DFT results

r2SCAN on r2SCAN+rVV10 geometries gives a surface Mo atom (bonded to 10 Mo, and to O of the adsorbate; 0.1 Å above the adsorbate-free surface's top heavy atom; one of 6 alike) beside reacted H2O2 (split into 2 × OH (on Mo)) on adsorbate-free Mo (110) facet (surface coverage 0.89 nm⁻²) (remark: other products may be lower) a net Bader charge of the molybdenum atom in the ground state of 0.15 e, a Mo Bader charge (core-hole state, incl. hole charge) of -0.27 e and an initial-state Mo 3d5/2 CLS range over like atoms (max − min) of 0.13 eV.